According to r2SCAN, monoclinic Cu3Ba2O6 in P2/m, monoclinic has an electron effective mass m_n* (density of states) of 2.4 m₀, a N_C (300 K) of 9.3e+19 per cm³, an energy difference from the first conduction band to the next with the same spin of 0.09 eV, an effective mass (holes) of 4.2 m₀, a DOS effective mass m*_DOS (holes) of 5.2 m₀ and an effective DOS N_v (T = 300 K) of 3e+20 per cm³.

According to r2SCAN+rVV10, H2Te2O3F4 in Fdd2 has an electron effective mass m_n* (density of states) of 7.7 m₀, a N_C (300 K) of 5.3e+20 per cm³, an energy of the next conduction band above the lowest one of 0.12 eV, an effective mass (holes) of 5.9 m₀, a DOS effective mass m*_DOS (holes) of 10 m₀ and an effective DOS N_v (T = 300 K) of 8.3e+20 per cm³.

At the r2SCAN level, cubic PuCdF6 in Fm-3m, cubic shows an electron effective mass m_n* (density of states) of 10 m₀, a N_C (300 K) of 8e+20 per cm³, an energy difference from the first conduction band to the next with the same spin of 0.02 eV, a DOS effective mass m*_DOS (holes) of 37 m₀, an effective DOS N_v (T = 300 K) of 5.6e+21 per cm³ and an energy offset ΔE to the next same-spin valence band of 0.55 eV.

According to r2SCAN, NaCuF3 in P21/c has an electron effective mass m_n* (density of states) of 6.5 m₀, a N_C (300 K) of 4.1e+20 per cm³, an energy difference from the first conduction band to the next with the same spin of 0.01 eV, an effective mass (holes) of 2.3 m₀, a DOS effective mass m*_DOS (holes) of 3.9 m₀ and an effective DOS N_v (T = 300 K) of 2e+20 per cm³.

According to r2SCAN, In2O3 in R3m has an electron effective mass m_n* (density of states) of 0.18 m₀, a N_C (300 K) of 1.9e+18 per cm³, an energy of the next conduction band above the lowest one of 4.02 eV, an effective mass (holes) of 2.5 m₀, a DOS effective mass m*_DOS (holes) of 10 m₀ and an effective DOS N_v (T = 300 K) of 7.9e+20 per cm³.

According to r2SCAN, tetragonal Sn2RuNiNb2 in I-42d, tetragonal has an electron effective mass m_n* (density of states) of 1.3 m₀, a N_C (300 K) of 3.5e+19 per cm³, an energy of the next conduction band above the lowest one of 0.00 eV, an effective mass (holes) of 0.54 m₀, a DOS effective mass m*_DOS (holes) of 0.51 m₀ and an effective DOS N_v (T = 300 K) of 9.2e+18 per cm³.

According to r2SCAN+rVV10, monoclinic PrNa3I6 in C2, monoclinic has an electron effective mass m_n* (density of states) of 3.2 m₀, a N_C (300 K) of 1.5e+20 per cm³, an energy of the next conduction band above the lowest one of 0.03 eV, an effective mass (holes) of 1.6 m₀, a DOS effective mass m*_DOS (holes) of 2.2 m₀ and an effective DOS N_v (T = 300 K) of 8.3e+19 per cm³.

At the r2SCAN+U level, MgCoTeO6 in P312 shows an electron effective mass m_n* (density of states) of 4.3 m₀, a N_C (300 K) of 2.2e+20 per cm³, an energy difference from the first conduction band to the next with the same spin of 0.51 eV, an effective mass (holes) of 4.1 m₀, a DOS effective mass m*_DOS (holes) of 10 m₀ and an effective DOS N_v (T = 300 K) of 8.4e+20 per cm³.

According to r2SCAN, rhombohedral AmOF in R-3m, rhombohedral has an electron effective mass m_n* (density of states) of 13 m₀, a N_C (300 K) of 1.1e+21 per cm³, an energy difference from the first conduction band to the next with the same spin of 2.11 eV, an effective mass (holes) of 14 m₀, a DOS effective mass m*_DOS (holes) of 21 m₀ and an effective DOS N_v (T = 300 K) of 2.4e+21 per cm³.

At the r2SCAN+rVV10 level, C16H18ClNO2S in P-1 shows an electron effective mass m_n* (density of states) of 7.9 m₀, a N_C (300 K) of 5.6e+20 per cm³, an energy of the next conduction band above the lowest one of 0.00 eV, an effective mass (holes) of 6.1 m₀, a DOS effective mass m*_DOS (holes) of 5.1 m₀ and an effective DOS N_v (T = 300 K) of 2.9e+20 per cm³.

According to r2SCAN+rVV10, orthorhombic AlGaInSb3 in Imm2, orthorhombic has an electron effective mass m_n* (density of states) of 0.060 m₀, a N_C (300 K) of 3.7e+17 per cm³, an energy of the next conduction band above the lowest one of 0.62 eV, an effective mass (holes) of 0.30 m₀, a DOS effective mass m*_DOS (holes) of 0.62 m₀ and an effective DOS N_v (T = 300 K) of 1.2e+19 per cm³.

According to r2SCAN+rVV10, RbGeP in Cm has an electron effective mass m_n* (density of states) of 0.96 m₀, a N_C (300 K) of 2.4e+19 per cm³, an energy of the next conduction band above the lowest one of 0.45 eV, an effective mass (holes) of 4.6 m₀, a DOS effective mass m*_DOS (holes) of 7.8 m₀ and an effective DOS N_v (T = 300 K) of 5.4e+20 per cm³.

According to r2SCAN+rVV10, monoclinic C5H10Br2O2 in P21/c, monoclinic has an electron effective mass m_n* (density of states) of 3.5 m₀, a N_C (300 K) of 1.7e+20 per cm³, an energy of the next conduction band above the lowest one of 0.00 eV, an effective mass (holes) of 7.7 m₀, a DOS effective mass m*_DOS (holes) of 9.1 m₀ and an effective DOS N_v (T = 300 K) of 6.9e+20 per cm³.

According to r2SCAN+U, Ba6Co6O16F in Cm has an electron effective mass m_n* (density of states) of 7.7 m₀, a N_C (300 K) of 5.3e+20 per cm³, an energy difference from the first conduction band to the next with the same spin of 0.03 eV, an effective mass (holes) of 29 m₀, a DOS effective mass m*_DOS (holes) of 12 m₀ and an effective DOS N_v (T = 300 K) of 1e+21 per cm³.

According to r2SCAN, rhombohedral AuLaO2 in R-3m, rhombohedral has an electron effective mass m_n* (density of states) of 1.2 m₀, a N_C (300 K) of 3.4e+19 per cm³, an energy of the next conduction band above the lowest one of 1.80 eV, an effective mass (holes) of 1.8 m₀, a DOS effective mass m*_DOS (holes) of 5.6 m₀ and an effective DOS N_v (T = 300 K) of 3.3e+20 per cm³.

At the r2SCAN+rVV10 level, orthorhombic VRb2As2 in Ibam, orthorhombic shows an electron effective mass m_n* (density of states) of 1.1 m₀, a N_C (300 K) of 2.9e+19 per cm³, an energy difference from the first conduction band to the next with the same spin of 0.72 eV, an effective mass (holes) of 0.31 m₀, a DOS effective mass m*_DOS (holes) of 2.5 m₀ and an effective DOS N_v (T = 300 K) of 1e+20 per cm³.

According to r2SCAN+rVV10, triclinic C14H18N4O3 in P-1, triclinic has an electron effective mass m_n* (density of states) of 6.4 m₀, a N_C (300 K) of 4.1e+20 per cm³, an energy of the next conduction band above the lowest one of 0.32 eV, an effective mass (holes) of 11 m₀, a DOS effective mass m*_DOS (holes) of 9.4 m₀ and an effective DOS N_v (T = 300 K) of 7.2e+20 per cm³.

At the r2SCAN+rVV10 level, triclinic C6H17Cl3GeO2P2 in P-1, triclinic shows an electron effective mass m_n* (density of states) of 6.0 m₀, a N_C (300 K) of 3.7e+20 per cm³, an energy of the next conduction band above the lowest one of 0.25 eV, an effective mass (holes) of 48 m₀, a DOS effective mass m*_DOS (holes) of 13 m₀ and an effective DOS N_v (T = 300 K) of 1.2e+21 per cm³.

At the r2SCAN+rVV10 level, orthorhombic PaAuCsTe3 in Cmcm, orthorhombic shows an electron effective mass m_n* (density of states) of 11 m₀, a N_C (300 K) of 8.9e+20 per cm³, an energy difference from the first conduction band to the next with the same spin of 0.00 eV, a DOS effective mass m*_DOS (holes) of 23 m₀, an effective DOS N_v (T = 300 K) of 2.8e+21 per cm³ and an energy offset ΔE to the next same-spin valence band of 0.00 eV.

According to r2SCAN+rVV10, orthorhombic ZnSrBaSe3 in Pnma, orthorhombic has an electron effective mass m_n* (density of states) of 0.54 m₀, a N_C (300 K) of 1e+19 per cm³, an energy of the next conduction band above the lowest one of 0.01 eV, an effective mass (holes) of 1.1 m₀, a DOS effective mass m*_DOS (holes) of 1.6 m₀ and an effective DOS N_v (T = 300 K) of 5e+19 per cm³.

According to r2SCAN, monoclinic TaRa2Li3N4 in C2/c, monoclinic has an electron effective mass m_n* (density of states) of 0.57 m₀, a N_C (300 K) of 1.1e+19 per cm³, an energy of the next conduction band above the lowest one of 0.15 eV, an effective mass (holes) of 2.3 m₀, a DOS effective mass m*_DOS (holes) of 8.6 m₀ and an effective DOS N_v (T = 300 K) of 6.4e+20 per cm³.

According to r2SCAN+rVV10, Ca4Sb2S in I-42d has an electron effective mass m_n* (density of states) of 1.6 m₀, a N_C (300 K) of 4.9e+19 per cm³, an energy of the next conduction band above the lowest one of 0.17 eV, an effective mass (holes) of 0.52 m₀, a DOS effective mass m*_DOS (holes) of 0.91 m₀ and an effective DOS N_v (T = 300 K) of 2.2e+19 per cm³.

According to r2SCAN+rVV10, Tl3Np3GeS8 in R-3m has an electron effective mass m_n* (density of states) of 5.8 m₀, a N_C (300 K) of 3.5e+20 per cm³, an energy difference from the first conduction band to the next with the same spin of 0.00 eV, a spin splitting between the conduction band edges of 0.87 eV, an effective mass (holes) of 5.5 m₀ and a DOS effective mass m*_DOS (holes) of 3.2 m₀.

According to r2SCAN+U, monoclinic CrGaLiO4 in C2/c, monoclinic has an electron effective mass m_n* (density of states) of 2.9 m₀, a N_C (300 K) of 1.2e+20 per cm³, an energy difference from the first conduction band to the next with the same spin of 0.00 eV, a spin splitting between the conduction band edges of 1.63 eV, an effective mass (holes) of 3.3 m₀ and a DOS effective mass m*_DOS (holes) of 7.2 m₀.